With r²SCAN, we obtain for Ga2GeS (#122) an electronic dielectric constant of 11.15, a lowest zone-center optical phonon frequency of 79 1/cm and a frequency of the highest optical mode at the Γ point (LO–TO splitting included) of 313 1/cm.